Simulation summary

At the DFT-LDA level, Ba2N(11-20) (space group R-3m, rhombohedral) (5.9 Å film) shows a surface energy of 0.70 J/m².